First-principles data

compound & system & functional & remark & quadrupole coupling C_Q of ²H [MHz] & field-gradient asymmetry η \\
\hline
amorphous phase of InGaZnO₄ (270 K/ps quench) & H atom (neighbours Ga at 1.64 Å (which has 3 O), Zn at 1.86 Å (3 O); nearest O at 2.52 and 2.71 Å) at an O vacancy holding one H (charge +1; as H on metal; the missing O was bonded to 1 Ga and 3 Zn; nearest metals Ga at 1.8 Å, Zn at 2.1 Å, Zn at 2.3 Å, Zn at 2.8 Å and Zn at 2.9 Å) & HSE06 on r2SCAN geometries & such values missed their lab check, which had only other elements; a learned potential made the glass & 0.061 & 0.44 \\